Crystal  Symmetry  Case  Method  Remark  Result
Si3GeC2  Cmc21  -0.5% uniaxial strain along [100]  DFT-PBEsol  -  electron effective mass m* 0.30 m_0
Al$_2$InGaSe$_2$S$_2$  P1  -  vdW-DF-C09  doubtful: it includes the strain energy of another functional's geometry  formation enthalpy -0.69 eV atom⁻¹
In$_6$GaSb$_7$  R3  -  MACE-MPA-0 (machine-learned potential)  without LO-TO splitting  highest optical phonon frequency at Γ 193 cm-1
Pb$_7$SSe$_5$Te  R3m  +3% uniaxial strain along [0001]  DFT-r2SCAN  -  mean transverse normal strain -0.987 %
MnWCo$_3$  Cc  -  HISS  -  net magnetic moment μ 1.47 μB/atom
YScTi$_4$Co$_2$  Pm  at 10 GPa  DFT-r2SCAN  doubtful: the average over energy may be far from the value at the Fermi level itself, and can even change the other way  near-Fermi-level density of states (DOS, window half-width ≈ 0.2 eV) 1.119 states/eV per atom
CsTaAs$_2$O$_8$  C2/m  -0.5% biaxial strain in the (010) plane  GLLB-SC  -  calculated lowest direct band-gap energy E$_{dir}$ 5.875 eV
Y$_3$C$_2$  R$\bar{3}$m  -1.6% biaxial strain in the (11-20) plane  SevenNet-0 (machine-learned potential)  -  atomic volume 20.4 Å³ per atom